Computed values

Formula  Symmetry  Method  Result
Ga₂CuAgSe₄  I4̄2m  hybrid DFT (HSE06)  calculated band gap 0.8 eV
InAl2N3  P3m1  SevenNet-l3i5 (machine-learned potential)  formation energy -0.8 eV/atom